Simulation summary

Formula; Case; Functional; Remark; Result
clean ruthenium (0001) surface; ordered monolayer of the phosphonic acid C6H7O3P (R-PO(OH)2 → RPO3H* + ½ H2, R = phenyl), surface density 4.54 molecules per nm², 2 in each cell; rev-vdW-DF2; -; "avg. no. of bonds to substrate 3 per molecule; average O–Ru bond length (molecule–surface) 2.23 Å"
hydroxylated (0001) surface of α-Al2O3 with a bridging OH coverage of 15.3 per nm²; ordered monolayer of the aminosilane C16H21NSi (O-H* + R-SiMe2(NMe2) → O-SiMe2R* + HNMe2, R = biphenyl-4-yl), surface density 2.04 molecules per nm², 2 in each cell; rev-vdW-DF2; -; "avg. no. of bonds to substrate 1 per molecule; average Si–O bond length (molecule–surface) 1.67 Å"
clean tungsten (110) surface; ordered monolayer of the carboxylic acid C13H10O2 (R-COOH → RCOO* + ½ H2, R = biphenyl-4-yl), surface density 4.72 molecules per nm², 2 in each cell; rev-vdW-DF2; -; "avg. no. of bonds to substrate 2 per molecule; average O–W bond length (molecule–surface) 2.09 Å"
bare anatase TiO2(101) slab; ordered monolayer of the phosphonic acid C2H7O3P (R-PO(OH)2 → RPO3H* + H*, R = ethyl, H* on a surface anion), surface density 5.17 molecules per nm², 2 in each cell; rev-vdW-DF2; protons moved, so the layer isn't quite the equation's product; "avg. no. of bonds to substrate 1 per molecule; average O–Ti bond length (molecule–surface) 2.05 Å"
(0001)-oriented β-Si3N4 functionalized with OH (6.0 nm⁻²) and NH (6.0 nm⁻²); ordered monolayer of the aminosilane C6H17NSi (O-H* + R-SiMe2(NMe2) → O-SiMe2R* + HNMe2, R = ethyl), surface density 2 molecules per nm², 1 in each cell; rev-vdW-DF2; -; "avg. no. of bonds to substrate 1 per molecule; Si(molecule)–O(surface) bond length 1.68 Å"
bare Cu(100); ordered monolayer of the phosphonic acid C2H7O3P (R-PO(OH)2 → RPO3H* + ½ H2, R = ethyl), 3.94 molecules per nm², 1 per cell; rev-vdW-DF2; -; "avg. no. of bonds to substrate 3 per molecule; average O–Cu bond length (molecule–surface) 2.11 Å"
pristine (001) facet of monoclinic-phase WO3; ordered monolayer of the phosphonic acid C2H7O3P (R-PO(OH)2 → RPO3H* + H*, R = ethyl, H* on a surface anion), surface density 3.69 molecules per nm², 2 in each cell; rev-vdW-DF2; protons moved, so the layer isn't quite the equation's product; "avg. no. of bonds to substrate 1 per molecule; average O–W bond length (molecule–surface) 2.19 Å"
clean silver (111) surface; ordered monolayer of the thiol C12H10S (R-SH → RS* + ½ H2, R = biphenyl-4-yl), surface density 4.63 molecules per nm², 2 in each cell; rev-vdW-DF2; without the metal adatoms that real thiolates bind; "avg. no. of bonds to substrate 3 per molecule; average S–Ag bond length (molecule–surface) 2.60 Å"